r²SCAN+rVV10 predicts that As on Se's site in rock-salt PbSe (space group Fm-3m) has a Bader charge on As for defect charge state q = -1 of -1.00 e.